DFT results

ordered Cs2KSb0.5P0.5 (P-6m2), -1% uniaxial strain along [0001] by HSE06 => volume per atom 46.7 Å³/atom
PtAu (Pm-3m) by TPSS => volume per atom 16.4 Å³/atom